Computed values

DFT (r2SCAN) gives tetragonal Sc5MgAl4 (space group #123) a ΔHf of -0.39 eV per atom.
DFT (r2SCAN) gives orthorhombic Ca2PbGeN4 (space group #31) a ΔHf of -0.40 eV per atom.
HSEsol gives CuAu-ordered In0.5Al0.5As (space group #115) a ΔHf of -0.46 eV per atom.
DFT (r2SCAN) predicts that rhombohedral Zr5Bi (space group #155) has a ΔHf of -0.13 eV per atom.
DFT (r2SCAN) predicts that SbTeCl (space group P3m1) has a ΔHf of -0.53 eV per atom.
DFT (r2SCAN) gives Ra3ZnO4 (space group R-3c) a ΔHf of -2.35 eV per atom.
DFT (r2SCAN) predicts that monoclinic Cu2HgO4 (space group #12) has a ΔHf of -0.47 eV per atom.
DFT-PBEsol predicts that rhombohedral InTiN2 (space group #166) has a ΔHf of -0.59 eV per atom.
DFT (r2SCAN) predicts that trigonal Fe5Ir (space group #164) has a ΔHf of -0.12 eV per atom.
DFT (r2SCAN) predicts that orthorhombic Zr2TiN (space group #71) has a ΔHf of -1.04 eV per atom.
DFT (r2SCAN) predicts that orthorhombic Nd2Ni2Rh (space group #64) has a ΔHf of -0.44 eV per atom.
DFT (r2SCAN) gives tetragonal Pd5GaBi (space group #123) a ΔHf of -0.38 eV per atom.
rev-vdW-DF2 gives CuC2N3 (space group Cmcm) a ΔHf of 0.31 eV per atom.
r²SCAN+rVV10 gives Li4La3Sb4 (space group Immm) a ΔHf of -1.10 eV per atom.
r²SCAN+rVV10 gives BeHCl (space group C2/m) a ΔHf of -0.86 eV per atom.
r²SCANh gives Ti3SnO8 (space group P2) a ΔHf of -2.97 eV per atom.